Computed values

formula; space group; case; method; remark; result
a shorted capacitor of polar (Pca21) Hf0.5Zr0.5O2 (001) between Ti-ended TiN(111) electrodes; -; 8 cation planes thick, ordered alloy, rock-salt TiN strained to fit the film, abrupt single-domain model, polarization counted from cubic fluorite, with W in place of all the outermost cations and 1 O added for each outermost cation at its top interface, polarized toward the top interface; PBEsol on r2SCAN+rVV10 geometries; "not checked against measurements; sensitive to spin; the reference film became distorted at an interface"; ΔΦBn (top interface, vs. stoichiometric interface) 1.72 eV
pristine nickel (111) substrate; -; "surface Ni atom (bonded to 9 Ni, and to O of the adsorbate; 0.1 Å above the adsorbate-free surface's top heavy atom; one of 2 alike) beside the adsorbed product of the step MoO2Cl2 → MoO2Cl* + Cl*, coverage 1.20 per nm²"; r2SCAN ΔSCF on r2SCAN+rVV10 geometries; "its lab check passed, but had no case like this; the product may have lower forms; about the mean of a spin-split line"; "Ni 2p3/2 relative binding energy (substrate line set to zero) -0.04 eV; Ni 2p3/2 core-level shift excluding final-state screening, relative to the same line of the substrate -0.14 eV; Ni 2p3/2 XPS shift due to final-state effects, measured from the substrate's own peak 0.10 eV"
germanium (Ge); -; Al substitutional complexed with a N substitutional (Al_Ge–N_Ge), at the measured lattice, charge -1, spin 1/2, about Cs symmetry, nucleus: Ge with 4 Ge at 2.45 Å, 4.06 Å from the atom with the most spin; DD-PBE0 on HSE06 geometries; "this charge is never the stable one; the isotropic part lacks core polarization"; "a_iso(⁷³Ge) -15.2 MHz; uniaxial part (A∥ − A_iso)/2 of the Ge-73 hyperfine tensor -1.49 MHz"
fluorinated (-111) surface of monoclinic ZrO2 with 18.0 F atoms per nm²; -; ligand transfer F* + SiCl(CH3)3 → Cl* + SiF(CH3)3, which hands Cl to a top Zr atom (originally bonded to 5 F and 3 O), 1.33 nm² cell; transition-state theory on RPBE//r2SCAN+rVV10; "r2SCAN+rVV10 missed its lab check on barriers; a lower path may exist; the starting site has a lower form; the surface is metastable, as it has a lower form"; "log10 of the rate per empty site in s⁻¹ for gas-phase reactant at 1 Torr crossing the barrier at 150 °C -20.8; log10 of the rate per empty site in s⁻¹ for gas-phase reactant at 1 Torr crossing the barrier at 250 °C -16.9; log10 of the rate per empty site in s⁻¹ for gas-phase reactant at 1 Torr crossing the barrier at 350 °C -14.1"
amorphous In-Ga-Zn oxide (In:Ga:Zn = 2:1:1); -; "In atom (bonded to 6 O; 2.61 Å from the defect) at two interstitial H from a split H2 (charge 0; as one H on metal and a hydroxyl; the metals nearest to either H are In at 1.7 Å, Zn at 2.5 Å, Ga at 2.6 Å, In at 2.6 Å and Ga at 3.0 Å)"; r2SCAN; "such values missed their lab check, which had only other elements; a learned potential made the glass; the structure isn't a minimum in HSE06; the sign means little, as η is near 1"; "C_Q(¹¹⁵In) 83 MHz; asymmetry parameter η of the electric field gradient tensor 0.96"
ordered Mg0.5Zn0.5O; Pmc2_1, #26; Ba substitutional on Mg (Ba_Mg), an ordered alloy; HSE06; -; "no-phonon line energy for electron trapping by the defect in charge state +1 3.67 eV; lattice relaxation energy for electron capture by the +1 charge state 0.82 eV; average phonon energy ⟨ħω⟩ for electron trapping at a defect of charge +1 50 meV; lower limit of the Huang-Rhys parameter for electron capture at q = +1 16.5; classical electron capture barrier for charge state +1 2.45 eV; vertical emission energy for radiative electron capture by the +1 state 2.84 eV"
pristine molybdenum (110) substrate; -; "surface Mo atom (bonded to 10 Mo, and to O of the adsorbate; level with the adsorbate-free surface's top heavy atom) beside intact adsorbed 2,2,6,6-tetramethyl-3,5-heptanedione (enol), coverage 0.65 per nm²"; RPBE ΔSCF on r2SCAN+rVV10 geometries; its lab check passed, but had no case like this; "BE(Mo 3d5/2) relative to the Fermi edge with single-line experimental calibration 227.77 eV; Mo 3d5/2 relative binding energy (substrate line set to zero) -0.13 eV"
CNH* → CN* + H* elementary reaction on Si-terminated IrSi ((011) facet, axes b < a < c) with an Si precoverage of 15.3 per nm²; -; 1.57 nm² cell; harmonic transition-state theory on RPBE//rev-vdW-DF2; "the surface itself rearranges; an adsorbed state may be short-lived; the barrier may be far too high, as the path may not begin at the reactant's lowest pose; the layer is metastable"; "log10 of the forward rate constant in s⁻¹ at 200 °C 8.1; log10 of the forward rate constant in s⁻¹ at 300 °C 9.2; log10 of the forward rate constant in s⁻¹ at 400 °C 10.0"
β-phase ZrF4(100); -; ligand transfer F* + AlCl(CH3)2 → Cl* + AlF(CH3)2, which hands Cl to a top Zr atom (originally bonded to 6 F), 1.54 nm² cell; ωB97M-V//r2SCAN+rVV10; not checked against measurements; "ΔE_min of the bound states found relative to the separated reactants -1.97 eV; ΔE from the most strongly bound state found to the isolated products 2.03 eV"
β-Ga2O3; C2/m; N on O's site next to Si on Ga's site, charge 0, at a 4-fold site of O and a 4-fold site of Ga, Cs symmetry, local vibrational mode: the 2nd highest of 4; RPBE at r2SCAN's lattice; "its lab check passed, but had no case like this; may lie within the host's longitudinal optical band"; harmonic vibrational frequency 829 cm-1
amorphous indium gallium zinc oxide with an atomic ratio of In:Ga:Zn = 3:2:1; -; "O atom (bonded to 2 In and 2 Zn; 3.50 Å from the defect) at an O vacancy (charge +2; the missing O was bonded to 1 In, 1 Ga and 1 Zn; nearest metals Ga at 2.2 Å, In at 2.5 Å, Zn at 2.6 Å, In at 3.1 Å and Ga at 3.5 Å)"; LAK on r2SCAN geometries; "such values missed their lab check; a learned potential made the glass"; oxygen-17 quadrupolar coupling C_Q 2.39 MHz
interstitial H in amorphous In-Sn-Zn-O with an In:Sn:Zn atomic ratio of 3:1:2; -; -; HISS; "a learned potential made the glass; not checked against measurements"; site-to-site standard deviation of the charge transition level ε(+1/-1) with the -1 state restricted to the hydride 0.22 eV
amorphous indium gallium zinc oxide with an atomic ratio of In:Ga:Zn = 10:1:1; -; "In atom (bonded to 4 O and 1 H; to 5 O without the defect; 1.93 Å from the defect) at an O vacancy holding two H (charge +2; as one H on metal and a hydroxyl; the missing O was bonded to 2 In and 1 Ga; nearest metals Ga at 1.8 Å, In at 2.0 Å, In at 2.3 Å, In at 3.2 Å and In at 3.5 Å)"; r2SCAN; "such values missed their lab check, which had only other elements; a learned potential made the glass"; "C_Q(¹¹⁵In) 206 MHz; asymmetry parameter η of the electric field gradient tensor 0.83"
α-quartz SiO2(0001) with 9.7 geminal silanols per nm²; -; "band of the O-H stretch of hydrogen-bonded OH bonded to Si (the higher in wavenumber of 2 such; one mode per cell) at the reacting site before the step O-H* + SiMe3(NMe2) → O-SiMe3* + HNMe2, 1.4 nm² cell"; PBEsol; such values missed their lab check in r2SCAN+rVV10; harmonic frequency 3388 cm-1
bare α-Al2O3(0001); -; band of the Al-O stretch of O bonded to Al and Hf (one mode per cell) at the reacting site after the step HfCl3* → HfCl2* + Cl* (earlier: HfCl4 dissociates at its bond to Cl), 1.4 nm² cell; rev-vdW-DF2; "other bonds also changed, which the equation doesn't show; the product may have lower forms"; avg. bond length (stretching bonds) 1.762 angstrom
amorphous indium gallium zinc oxide with an atomic ratio of In:Ga:Zn = 1:4:1; -; "O atom (bonded to 2 Ga and 1 Zn; 3.56 Å from the defect) at interstitial H (charge +1; as a hydroxyl; nearest metals Zn at 2.5 Å, Ga at 2.5 Å, Ga at 2.6 Å, Zn at 2.6 Å and Ga at 2.7 Å)"; r2SCAN; "such values missed their lab check; a learned potential made the glass"; "oxygen-17 quadrupolar coupling C_Q 6.36 MHz; asymmetry parameter η of the electric field gradient tensor 0.36"
vitreous Na2Si2O5; -; one He atom, at one cell's bottleneck, in a ring of 4 Na, 1 Si and 5 O atoms, centred 1.21 Å from the nearest atom of the undisturbed glass, closest contact He to Na 1.92 Å, at the transition state; r2SCAN+rVV10; "a learned potential made the glass; bonds of the glass change"; "maximum guest harmonic frequency in the frozen-host approximation 630 cm-1; 2nd highest harmonic frequency from the guest-only partial Hessian 210 cm-1"
H2O on Rh(111) in the presence of preadsorbed acac (1.9 ligands/nm²); -; 1.57 nm² cell, acac: acetylacetonate; rev-vdW-DF2; -; "net Bader charge of the adsorbate 0.07 e; work function shift upon adsorption -0.10 eV; largest harmonic frequency of the adsorbed species 3611 cm-1"
extra hydrogen atom in an interstitial position near the boundary between Al2O3 (amorphous) and WSe2 (monolayer); -; 0.4 Å into the monolayer WSe2 from interface 2, bonded to 1 O at charge +1, bonded to 1 Al at charge -1; HSE06+D3(BJ); "one site in one model; its depth differs with its charge"; "total spin magnetic moment (q = +1) 0.00 μB; distance from the H atom to its nearest bonded neighbor, O, in the +1 charge state 0.964 angstrom; atomic charge of H in the intrinsic atomic orbital basis, charge state +1 0.41 e"
electron attachment to an isolated Sb(NCO)3 molecule with dissociation into neutral Sb(NCO)2 and the NCO⁻ anion; -; -; ωB97M-V//ωB97X-D3(BJ); not checked against measurements; thermochemical threshold at 0 K -0.13 eV
clean Si-Co-Si trilayer-terminated CoSi2(111); -; O atom (bonded to H and C, and to Si of the surface) of intact adsorbed tBuOH, coverage 0.91 per nm²; PBEsol ΔSCF on r2SCAN+rVV10 geometries; not checked against measurements; core-level O 1s binding-energy shift (relative to O bonded to H and C in gaseous tBuOH, after adding the adsorbate-free surface's work function) 0.33 eV
bare InP(110) following oxygen adsorption, 16.3 × 10¹⁴ cm⁻² O added; -; removal of one surface atom as InO(g), 1.47 nm² cell; HSE06//r2SCAN+rVV10; "not checked against measurements; a rebuilt layer, which a real surface needn't reach; an upper bound"; lowest removal energy found among the sites, with any ligands supplied by the surface 7.69 eV
amorphous In-Ga mixed oxide with a molar In-to-Ga ratio of 1:2; -; O atom (bonded to 3 In and 1 Ga at 2.10 to 2.28 Å), defect-free, quenched sample 4; r2SCAN; "such values missed their lab check; a learned potential made the glass"; "oxygen-17 quadrupolar coupling C_Q 3.65 MHz; asymmetry parameter η of the electric field gradient tensor 0.61"
Si(100)-(2×1), with one H on each dimer atom; -; "C atom (in C5H5Mn; bonded to H, 2 C and Mn; one of 5 alike) of the adsorbed product of the step Si-H* + MnCp2 → Si-Mn(C5H5)* + CpH, coverage 0.85 per nm²"; HSE06 ΔSCF on r2SCAN+rVV10 geometries; "not checked against measurements; the product may have lower forms"; ΔBE(C 1s) vs. gas-phase CH4 (reference C bonded to 4 H) -1.10 eV